Simulation summary

formula	system	theory	remark	result
a-SiO<sub>2</sub> (1 OH per 6 Si, Si<sub>36</sub>O<sub>75</sub>H<sub>6</sub> supercell)	reaction Si-O + H2S → Si-SH + H-O of one molecule with one Si-O bond, reactant state with the molecule at the site, one scissile bond of 1.61 Å picked for a low-energy TS, attacked Si centre bearing 4 O, departing O bearing 2 Si at 140° to the scissile bond	r2SCAN+rVV10	the glass is a bond-switching model	distance from the attacked Si to the leaving O 1.61 Å; distance from the attacked Si to the molecule's S 3.61 Å; distance from the molecule's S to the transferred H 1.34 Å; distance from the leaving O to the transferred H 2.97 Å
compacted amorphous SiO<sub>2</sub>	reaction Si-O + H2 → Si-H + H-O of one molecule with one Si-O bond, in the pre-reactive complex for attack at Si in 4-fold O coordination, at a typical 1.62 Å bond to a leaving O that links 2 Si at an angle of 137°	r2SCAN+rVV10	the glass is a bond-switching model	distance from the attacked Si to the leaving O 1.62 Å; distance from the attacked Si to the molecule's attacking H 2.84 Å; distance from the molecule's attacking H to the transferred H 0.74 Å; distance from the leaving O to the transferred H 2.54 Å